| Compound | Symmetry | Case | Functional | Remark | Result |
|---|---|---|---|---|---|
| amorphous InGaZnO4 | - | O atom (bonded to 3 Zn; to 1 In and 3 Zn without the defect; 3.65 Å from the defect) at an O vacancy (charge 0; the missing O was bonded to 1 In, 1 Ga and 2 Zn; nearest metals Ga at 1.8 Å, In at 2.3 Å, Zn at 2.5 Å, Zn at 2.5 Å and Zn at 3.2 Å) | r²SCAN | such values missed their lab check; a learned potential made the glass | oxygen-17 quadrupolar coupling C_Q 4.10 MHz; quadrupolar asymmetry parameter ηQ 0.44 |
| 39° (2 -1 2)/(3 -7 14) asymmetric grain boundary in C11b WSi2 | - | - | PBEsol + Landauer transport | the same calculation in r2SCAN missed its lab check on pure metals' clean boundaries; a lower structure may exist; sensitive to the cell, as the crystal has few channels | RA product 12.7 fΩ m²; mean electron reflection probability for incidence from the (2 -1 2) grain 65.5 %; mean electron reflection probability for incidence from the (3 -7 14) grain 68.1 %; area-normalised Landauer conductance, G/A 0.05268 ×10¹⁵ S/m² |
| gas-phase reaction Mg(NEt2)2 → MgH(NEt2) + EtN=CHMe | - | - | PBE0-D3(BJ) | not checked against measurements; the saddle lies below the separated products | ΔH‡ (298 K), one step 123.3 kJ mol⁻¹; single-step entropy of the transition state relative to the reactants at 298 K and 1 bar -1 J/(mol K) |
| a-Ta3N5 | - | reaction Ta-N + HF → Ta-F + H-N of one molecule with one Ta-N bond, one scissile bond of 2.08 Å selected for a low-lying transition state, with 6 N around the target Ta and 3 Ta around the leaving N, whose other bonds are at 90° and 100° to it | PBE0-D3(BJ) on r2SCAN+rVV10 geometries | a learned potential made the glass | calculated band gap at Γ of the host cell before the molecule is added 3.08 eV |
| amorphous In-Ga oxide (In:Ga = 3:1) | - | Ga atom (neighbours O at 1.88, 1.90, 1.93, 1.95 and 2.12 Å; nearest metal In at 3.05 Å), defect-free, quenched sample 1 | r²SCAN | not checked against measurements; a learned potential made the glass | Ga 1s XPS binding energy shift (initial-state approximation) referenced to the mean of all Ga sites in the defect-free film -0.31 eV |
| Ga6La | #125 | relaxed using the r2SCAN functional | r2SCAN + Boltzmann transport with a constant relaxation time | this method missed its lab check on Hall coefficients for a constant mean free path; so anisotropic that a polycrystal's value can lie far from the mean | weak-field ordinary Hall coefficient at 295 K with the magnetic field along the a axis -12.0 ×10⁻¹⁰ m³/C; initial slope dρ_H/dB of the ordinary Hall resistivity at 295 K for B ∥ c (negative if electron-like) -3.14 ×10⁻¹⁰ m³/C; directionally averaged low-field Hall coefficient R0 at T = 295 K -9.03 ×10⁻¹⁰ m³/C |
| pair of neutral Ga and Kr atoms in vacuum | - | lowest-lying state found, central collision (b = 0), energy in the centre-of-mass frame | scalar-relativistic PBE0 | not checked against measurements | minimum internuclear distance at a collision energy of 1000 eV 0.603 Å; minimum internuclear distance at a collision energy of 3000 eV 0.4186 Å |
| amorphous Al2O3 with 7.2 OH per nm² | - | band of the Al-O stretch of OH bonded to Al (mixed with the motion of the slab's own bonds; one mode per cell) at the reacting site before the step O-H* + SiMe3(NMe2) → O-SiMe3* + HNMe2, 1.1 nm² cell | PBEsol | not checked against measurements; one small patch, and a learned potential made the glass | infrared intensity per cell for polarization perpendicular to the surface 29 km/mol |
| GaN | #186 | ordered alloy with indium at a site fraction x = 1/4 on the gallium sublattice, hexagonal wurtzite, P3m1-symmetric Ga3InN4 cell with no net charge, containing pure In (0001) atomic layers | r²SCAN | - | lattice constant a_avg expressed for the parent unit cell 3.270 Å; average lattice parameter c referred to the host unit cell 5.364 Å; misfit volume per In solute atom with respect to the pure host 8.0 Å3 |
| Al in bcc Mo (at the Σ13 (510)[001] STGB) | - | substituted for Mo, areal solute concentration 3.95 atoms/nm² | PBEsol + Landauer transport | the same calculation in r2SCAN missed its lab check on pure metals' clean boundaries; the solute changed the boundary's structure; may not be converged | excess specific resistance relative to the clean boundary 0.377 fΩ m²; RA product 0.936 fΩ m²; mean electron reflection probability 54.3 %; area-normalised Landauer conductance, G/A 0.5804 ×10¹⁵ S/m² |
| H3PO4-induced splitting of the Si–N bond in a water-solvated silicon nitride cluster (Si(OH)3-NHSiH3) | - | extra explicit waters: 3, etchant: 1 M, mechanism: associative | PBE0-D3(BJ)/SMD//B3LYP-D4 | this method missed its lab check | relative Gibbs energy of the pre-reactive complex (25 °C, separated reactants as zero) 17.3 kJ mol⁻¹; relative Gibbs energy of TS1 (Si-O formation, 25 °C, separated reactants taken as zero) 39.0 kJ mol⁻¹; ΔG(INT) vs. separated reactants (adduct, 25 °C) 2.2 kJ mol⁻¹; ΔG‡(TS2) with respect to the separated reactants for Si–N bond scission at 25 °C 18.0 kJ mol⁻¹; product-complex free energy at 25 °C, referenced to the free reactants -43.1 kJ mol⁻¹ |
| amorphous oxide with a metal composition of In:Ga:Zn = 1:3:2 | - | O atom (bonded to 2 Ga and 1 Zn; 3.09 Å from the defect) at an O vacancy holding one H (charge -1; as H on metal; the missing O was bonded to 1 Ga and 3 Zn; nearest metals Ga at 1.6 Å, Zn at 1.6 Å, Ga at 2.0 Å, Ga at 3.2 Å and Ga at 3.3 Å) | r²SCAN | such values missed their lab check; a learned potential made the glass; it may ionize in a larger cell; metals trap two of the electrons, and in HSE06 such forms are almost never as stable as charge +1 | oxygen-17 quadrupolar coupling C_Q 4.11 MHz; quadrupolar asymmetry parameter ηQ 0.45 |
| the sublimation Al(C7H18N2)H3(s) → Al(C7H18N2)H3(g) (C7H18N2 has SMILES CN(C)CCCN(C)C) | - | chain structure, space group Pbca, 8 formula units per primitive cell | rev-vdW-DF2 | this method missed its lab check on differences between like compounds; this functional's sublimation energies depend on the pseudopotentials | sublimation energy excluding zero-point and thermal contributions 126.1 kJ mol⁻¹; heat of sublimation at 298 K (approximated as static energy − 2RT) 121.2 kJ mol⁻¹ |
| Ir | #225 | substitutional Ti on the Ir site at the (111) intrinsic stacking fault | PBEsol on r2SCAN geometries | not checked against measurements | E_seg at the site nearest the fault plane, negative for binding -0.325 eV |
| SiH3SiH2 adsorbed on Si-terminated tetragonal MoSi2(112) precovered with 4.0 N(CH3)2 per nm² | - | 1.24 nm² surface supercell | r2SCAN+rVV10//rev-vdW-DF2 | the same calculation in rev-vdW-DF2 missed its lab check on clean surfaces | formation energy (reference species: SiH4(g), H2(g)) -0.33 eV; change in adsorption energy relative to the clean surface (positive = weaker binding) 0.63 eV |
| Si(CH3)2(OH)-OSi(OH)3 + H2O reaction (aqueous, H3PO4-assisted, Si-O cleavage, low-k OSG cluster model) | - | extra explicit waters: 3, etchant: 1 M, mechanism: associative | ωB97M-V/SMD//B3LYP-D4 | this method missed its lab check; in ωB97M-V/SMD it lies below a neighboring minimum, so is no barrier from that side | Gibbs free energy difference ΔG at 25 °C of transition state 1 (Si-O formation accompanied by H transfer) with respect to the sum of the isolated reactants 98.6 kJ mol⁻¹; Gibbs energy of the Si–O cleavage/H-transfer transition state TS2 at 25 °C relative to the reactants at infinite separation 100.1 kJ mol⁻¹ |
| AlMeCl2 adsorbed on Si(100)-(2×1), with one Cl on each dimer atom | - | coverage 0.85 per nm², intact | r2SCAN+rVV10 | not checked against measurements; counts from the monomer, though the vapour can be largely dimers; at best metastable, as a reacted form is lower in r2SCAN+rVV10 | Ead (negative values indicate attraction to the surface) -0.43 eV |
| all-amorphous ZrO2-on-Al2O3 stack | - | O atom (bonded to 3 Al at 1.73 to 1.90 Å; 2.2 Å from the defect's centre; 2.0 Å into the amorphous Al2O3 from the interface) at interstitial H (charge -1; 2.0 Å into the amorphous Al2O3 from the interface) in a stack | PBEsol ΔSCF on HSE06 geometries | atoms' shifts narrowly missed their lab check; one small model of the interface; includes a wider rearrangement of the stack; includes this model's interface dipole | core-level shift (CLS) of O 1s from its mean binding energy inside the pristine (defect-free) amorphous ZrO2 0.49 eV; initial-state contribution to the O 1s core-level shift relative to the mean line position inside defect-free amorphous ZrO2 -0.62 eV; final-state contribution to the O 1s core-level shift relative to the mean line inside defect-free amorphous ZrO2 1.11 eV |
| monoclinic (P21/c) Hf0.5Zr0.5O2 with Zn on 3.12% of the cation sites and compensating vacancies on 1.56% of the O sites | - | stress-free, one quasi-random Zr16Hf15ZnO63 cell | r2SCAN+rVV10 | not checked against measurements | ΔE relative to the polar Pca2_1 phase -37.9 meV per formula unit |
| cubic In2O3 | - | S_O, total magnetic moment 0 μB for q = +6 and 1 μB for q = +5 | HSE06 | it has rearranged away from the named sites; the same atoms are lower as another defect; a lower electronic state was found; one charge is never the lowest (negative U); an unsure charge correction; one vibration describes it poorly; the host also self-traps holes; from an extrapolated curve; such barriers missed their lab check, and real ones can be far lower | Marcus barrier for hole capture in charge state +5 0.15 eV |
| reconstructed fluorinated monoclinic ZrO2(-111) surface bearing F, after adsorption of 6.0 HF/nm² | - | reaction HF(g) → HF(surface, split or whole), surface unit cell of 1.33 nm² | rev-vdW-DF2//r2SCAN+rVV10 | not checked against measurements; a rebuilt layer, which a real surface needn't reach | average reaction energy from zero to this coverage -0.98 eV; mean energy of reaction for raising the coverage from 4.5 per nm² to this value -1.17 eV |
| GaAs (space group F-43m) doped with 6.9×10²⁰ cm⁻³ S occupying 3.12% of the As sublattice | - | periodically repeated neutral dopants, lattice constants fixed at the undoped r2SCAN values, no SOC | HSE06 on r2SCAN geometries | this method missed its lab check | calculated ΔEg (undoped host, same electron density, jellium background) -0.016 eV |
| CCHCHCHCO on Rh(211) | - | - | RPBE//rev-vdW-DF2 | the same calculation in rev-vdW-DF2 missed its lab check | formation energy relative to CH4(g), H2O(g) and H2(g) 6.66 eV |
| amorphous oxide with a metal composition of In:Ga:Zn = 3:1:2 | - | O atom (bonded to 2 Ga and 1 Zn; to 1 In and 2 Ga without the defect; 2.98 Å from the defect) at an O vacancy holding one H (charge -1; as H on metal; the missing O was bonded to 1 In, 1 Ga and 2 Zn; nearest metals Zn at 1.9 Å, Ga at 1.9 Å, Zn at 2.4 Å, In at 3.2 Å and Ga at 3.4 Å) | r²SCAN | not checked against measurements; a learned potential made the glass; it may ionize in a larger cell; metals trap two of the electrons, and in HSE06 such forms are almost never as stable as charge +1; without the cell's charged background, about 0.2 eV higher per unit of positive charge; with the core hole its sign may differ | O 1s XPS binding energy shift (initial-state approximation) referenced to the mean of all O sites in the defect-free film 0.26 eV; initial-state O 1s core-level binding energy shift relative to the same atom in the defect-free structure 0.17 eV |
| methylated a-SiO2 slab modeling SiOCH, bearing 2.8 Si-CH3 groups and 1.4 OH groups per nm² | - | H2 adsorbed on a full inhibitor layer of butylphosphonic acid (bound by BuPO3H2 + OH* → PC4H10O3* + H2O; 0.7 per nm²), 1.45 nm² surface unit cell | rev-vdW-DF2//r2SCAN+rVV10 | r2SCAN+rVV10 missed its lab check on layers' densities and losses; one patch of a glass that a learned potential made; the slab may have a lower form | molecular adsorption energy, E(surface + molecule) − E(surface) − E(molecule) -0.09 eV |
| gas-phase dissociative electron attachment e⁻ + SiH2(OEt) → SiH(OEt)⁻ + H | - | - | ωB97M-V//ωB97X-D3(BJ) | not checked against measurements | thermochemical onset at 0 K 1.91 eV |
| Pt(111)/a-Al2O3/Pt(111) | - | Pt atom (bonded to 9 Pt at 2.70 to 2.92 Å; in the electrode's outer plane) in a stack | PBEsol ΔSCF on r2SCAN geometries | atoms' shifts narrowly missed their lab check; one small model of the interface | EB(Pt 4f) − mean EB(Pt 4f, electrode interior) -0.46 eV; initial-state Pt 4f binding-energy shift with respect to the average line position in the electrode interior -0.50 eV; final-state (screening) contribution to the Pt 4f binding-energy shift, referenced to the electrode-interior average 0.04 eV |
| amorphous InGaO_x (In/Ga = 2/1) | - | O atom (neighbours Ga at 1.89 Å (which has 4 O), In at 2.16 Å (5 O), In at 2.31 Å (6 O), In at 2.35 Å (6 O); 2.71 Å from the defect) at an O vacancy (charge +1; the missing O was bonded to 1 In and 2 Ga; nearest metals Ga at 2.0 Å, In at 2.1 Å, Ga at 2.6 Å, Ga at 2.9 Å and In at 3.6 Å) | HSE06 on r2SCAN geometries | a learned potential made the glass; the structure isn't a minimum in HSE06; it may ionize in a larger cell; this form is never the stable one in HSE06 | s-orbital spin population in the atom's PAW sphere 0.006 electrons; atomic p spin population (PAW sphere) 0.026 electrons |
| Si adatom on Ru(0001) | - | - | r2SCAN+rVV10 | - | dTS(ad–Ru), shortest, lowest-barrier hop 2.29 Å; perpendicular height at the transition state for the most favourable hop, referenced to the clean surface's highest atom 1.79 Å; Bader partial charge at the lowest-barrier hop's transition state 0.56 e; abs(ms) of the adatom from Hirshfeld partitioning, saddle point of the lowest-barrier hop 0.00 Bohr magnetons |
| amorphous SiCN:H with a hydrogen content of 39 at.% (simulation cell Si36N22C28H54) | - | reaction Si-H + CH3OH → Si-OCH3 + H2 of one molecule with one Si-H bond, single site chosen for low TS energy, bond length: 1.49 Å, attacked Si coordination: 1 H + 2 N + 1 C, leaving H coordination: 1 Si | r2SCAN+rVV10 | this method missed its lab check on reaction energies; the glass is a bond-switching model | ΔEr (free gas + empty glass → reacted glass + free gaseous byproduct, < 0 if favorable) -1.13 eV |
| polar orthorhombic (Pca21) ZrO2 with Ge on 6.25% of the cation sites | - | (111) film at 0% biaxial strain, one quasi-random Zr30Ge2O64 cell, uniform polarization reversal through the tetragonal structure | HSE06 on r2SCAN+rVV10 geometries | not checked against measurements | energy barrier to polarisation reversal, ΔEb 17.3 meV per formula unit |
| aqueous cleavage of the Si-O bond of Si(OH)2-O in the ring Si(OH)2O(SiH2O)2 (a cluster model of strained SiO2) by F⁻ | - | extra explicit waters: 3, etchant: 1 M, mechanism: associative | ωB97M-V/SMD//B3LYP-D4 | this method missed its lab check | relative Gibbs energy of the pre-reactive complex (25 °C, separated reactants as zero) 15.7 kJ mol⁻¹; relative Gibbs energy of TS1 (Si-F formation, 25 °C, separated reactants taken as zero) 33.7 kJ mol⁻¹; ΔG(INT) vs. separated reactants (adduct, 25 °C) 17.8 kJ mol⁻¹; ΔG‡(TS2) with respect to the separated reactants for Si–O bond scission at 25 °C 43.7 kJ mol⁻¹; product-complex free energy at 25 °C, referenced to the free reactants 16.6 kJ mol⁻¹ |